Calculated properties

* Ag [Fm-3m], (311) surface, 4.9 Å film: HSE06 E$_{vac}$ − E$_F$ 4.1 eV [experiment: Ag (Fm-3m): work function = 4.6 eV]
* rhombohedral LiNbO$_3$ [R3c], selenium incorporated on the oxygen sublattice, substituted fraction x = 1/24: PBEsol (remark: doubtful: the cell isn't fully relaxed) substitutional energy 5.2 eV
* Ca$_2$ZrPd$_9$ [P4/mmm], neutral vacant calcium site, 24-atom supercell, elemental reference states: PBEsol defect formation energy 4.0 eV
* Pd6InSb [P-6m2]: HSE06 formation energy -0.6 eV/atom
* ZrTi2V2N5 [I4/mmm]: PBEsol DOS near E$_F$ (about ±0.2 eV) 0.560 states/eV per atom, G$_H$ 173.2 GPa, VRH Young's modulus 434.4 GPa, elastic tensor component C$_{11}$ 530.8 GPa, elastic tensor component C$_{12}$ 243.1 GPa, elastic tensor component C$_{13}$ 127.9 GPa
* LaH$_2$Cl [R$\bar{3}$m], atomically thin sheet, thickness of 3 layers: rVV10 computed band gap 2.3 eV
* ordered Na$_{0.5}$Li$_{0.5}$BeAs [P$\bar{3}$m1]: PET-OMAD-S+D3(BJ) (machine-learned potential) G$_H$ 39.93 GPa, VRH Young's modulus 95.38 GPa, elastic tensor component C$_{11}$ 185.4 GPa, elastic tensor component C$_{12}$ 42.57 GPa, elastic tensor component C$_{13}$ 15.56 GPa, elastic tensor component C$_{33}$ 49.68 GPa
* SnSbO$_2$Cl [Cmcm]: MACE-MPA-0 (machine-learned potential) formation energy -1.4 eV/atom
* ordered Sn$_{0.5}$Si$_{1.5}$GeC [P3m1]: PBEsol formation energy 0.4 eV/atom
* Ca2GeO4 [Fddd], Al substituting for Ge, 1 in 6: AM05 net spin magnetisation per cell 1 μB, largest single-site spin moment (m$_{max}$) 0.189 μB
* Sc$_6$As$_2$S(010) slab [C2/m], film 5.6 angstroms in thickness: PET-OMAD-S (machine-learned potential) γ$_{surf}$ 1.4 J m⁻²
* PdNiGe [P4/nmm]: r2SCAN cell length a 3.610 Å, c-axis length 6.215 Å [experiment: a = 3.595, c = 6.272 Å (PbFCl type, X-ray diffraction)]